{"compound": "CsICl6", "space_group": "R-3m, rhombohedral", "system": "point defect Se_{Cl}, sublattice concentration 1/24", "method": "MVS", "net spin moment of the cell [μB]": 1.001, "largest spin moment on one atom [μB]": 0.325}